First-principles data

At the SevenNet-l3i5 (machine-learned potential) level, PtCdSi (F-43m) shows a minimum optical phonon frequency ω_min at the Γ point (imaginary modes negative) of 89.65 1/cm.